We ran ωB97M-V//r²SCAN+rVV10 on the reaction O-H* + HfCl4 → O-HfCl3* + HCl at a full inhibitor layer of butyl(dimethylamino)dimethylsilane (bound by SiMe2(nBu)(NMe2) + H* → SiC6H15* + C2H7N; 2.1 per nm²), less one molecule per cell, on amorphous SiO2 with 4.1 OH per nm² (1.45 nm² cell) (remark: not checked against measurements; one patch of a glass that a learned potential made; the slab has a lower form) and found that its apparent barrier (transition state vs. separated reactants) is -0.32 eV, its Ea from the adsorbed state is 0.70 eV, its ETS(inhibited) − ETS(uninhibited), each at its best site is 0.40 eV, its E(adsorbed products) − E(separated reactants) is -0.75 eV and its reaction energy to the fully separated products, referenced to the separated reactants is -0.42 eV.